DFT results

TASK predicts that an N vacancy in the near-interface region of Si3N4 on polar-face GaN (1.4 Å from the N-face GaN (000-1) interface (interface 2) into the amorphous Si3N4) (remark: one site in one model; shallow levels aren't counted) has an equilibrium trap charge state with the Fermi level at E_v of GaN of 1 e and a lowest-energy charge state with the Fermi level at the GaN CBM of -1 e.